DFT results

When YZnGaO4 [P2/m] is calculated with r2SCAN, the net magnetization is 0.00 μB/atom.
When cubic MnCoAl2 [Fm-3m] (without spin polarization) is calculated with r2SCAN, the volume per atom is 11.7 Å³ per atom.
We ran r²SCAN+rVV10 on orthorhombic RuO(NO3)2 [Cmcm] and found that its ρ is 3.33 g cm⁻³, its decomposition energy ΔE_d (compound minus competing phases) is 58 meV atom⁻¹ and its cohesive energy of the solid is 4.08 eV per atom.
When hexagonal BeSn2N2 [P6_3/mmc] is calculated with r²SCAN+rVV10, the E_form is -0.09 eV per atom.
When cubic tellurium [Pm-3m] is calculated with G0W0@HSE06 with spin-orbit coupling, the signed inversion gap at the G0W0 level (negative when bands are inverted) is -0.08 eV and the G0W0 class margin is 0.08 eV.
When monoclinic Pb8Ti8O23 [Pm] is calculated with r²SCAN+U, the E_form is -2.48 eV per atom.
When monoclinic MoMn3AlAs4 [P2_1/m] is calculated with r²SCAN+rVV10, the ρ is 6.60 g cm⁻³, the decomposition energy ΔE_d (compound minus competing phases) is 100 meV atom⁻¹, the cohesive energy of the solid is 3.95 eV per atom and the electronic density of states at the Fermi level N(E_F) is 0.39 per eV per atom.
When Sc2SiSe5 [C2/m] is calculated with r²SCAN+rVV10, the E_form is -1.42 eV per atom.